{"formula": "CoSb2-type IrN₂", "case": "(100)-plane biaxial strain: -1.5%", "xc": "HSE06", "calculated VBM–CBM gap [eV]": 1.1}